1. hydrogenated amorphous silicon carbonitride (SiCN:H) with 39% H (modelled as Si36N22C28H54), reaction Si-H + HCl → Si-Cl + H2 of one molecule with one Si-H bond, at one 1.5 Å bond picked as typical, with the attacked Si bonded to 1 H, 1 N and 2 C, and the leaving H to 1 Si, at the transition state: r2SCAN+rVV10 (remark: the glass is a bond-switching model) imaginary vibrational frequency with the remaining glass atoms frozen 303 cm^-1, Si(attacked)–H(leaving) distance 1.90 Å, d(Si–Cl) between the attacked atom and the Cl from the molecule 2.75 Å, separation between the incoming molecule's Cl and the transferred H 1.97 Å, distance of the transferred hydrogen atom from the leaving hydrogen atom 0.81 Å
2. organosilica glass (SiCOH) with Si:CH3 = 3:2 (model composition Si27C18O45H54), reaction Si-CH3 + HCl → Si-Cl + CH4 of one molecule with one Si-CH3 bond, at one 1.85 Å bond picked for a low product, with the attacked Si bonded to 3 O and 1 C, and the leaving C to 3 H and 1 Si at angles of 111°, 111° and 111° to the bond, at the transition state: r2SCAN+rVV10 (remark: the glass is a bond-switching model) imaginary vibrational frequency with the remaining glass atoms frozen 282 cm^-1, Si(attacked)–C(leaving) distance 2.32 Å, d(Si–Cl) between the attacked atom and the Cl from the molecule 3.05 Å, separation between the incoming molecule's Cl and the transferred H 1.90 Å, interatomic distance between the departing C and the migrating H 1.20 Å
3. hydrogenated amorphous SiC with 42 atomic percent hydrogen (simulated as Si40C44H60), reaction Si-Si + H2O → Si-OH + H-Si of one molecule with one Si-Si bond, at one 2.49 Å bond picked for a low product, with the attacked Si bonded to 1 H, 2 C and 1 Si, and the leaving Si to 3 C and 1 Si at angles of 98°, 107° and 135° to the bond, at the transition state: r2SCAN+rVV10 (remark: the glass is a bond-switching model) imaginary vibrational frequency with the remaining glass atoms frozen 77 cm^-1, distance between the attacked and leaving Si atoms 2.88 Å, d(Si–O) between the attacked atom and the O from the molecule 2.17 Å, separation between the incoming molecule's O and the transferred H 0.97 Å, interatomic distance between the departing Si and the migrating H 3.12 Å